## Hf$_{2}$O [P$\bar{3}$m1, #164]
PBEsol results
density of electronic states g(E) within roughly 0.4 eV on either side of the Fermi level: 0.276 states/eV per atom